DFT results

compound  case  method  remark  result
BPSG with an atomic ratio B:P:Si = 3:2:14 (modeled as Si28B6P4O75)  reaction B-O + HCl → B-Cl + H-O of one molecule with one B-O bond, at one 1.37 Å bond picked for a low transition state, with the attacked B bonded to 3 O, and the leaving O to 1 B and 1 Si at an angle of 127° to the bond, at the transition state  r2SCAN+rVV10  the glass is a bond-switching model; the attacked bond doesn't fully break  attacked-B Bader charge 2.38 e; net Bader charge on the departing O -1.54 e; AIM charge on the chlorine atom from the reactant molecule -0.62 e; net Bader charge on the transferring H 0.58 e
amorphous SiBCN with 8% H (modelled as Si28B24N54C8H10)  reaction B-N + NH3 → B-NH2 + H-N of one molecule with one B-N bond, at one 1.58 Å bond picked as typical, with the attacked B bonded to 3 N, and the leaving N to 3 B and 1 Si at angles of 103°, 106° and 136° to the bond, at the transition state  r2SCAN+rVV10  the glass is a bond-switching model  attacked-B Bader charge 2.29 e; net Bader charge on the departing N -2.20 e; AIM charge on the nitrogen atom from the reactant molecule -1.65 e; net Bader charge on the transferring H 0.52 e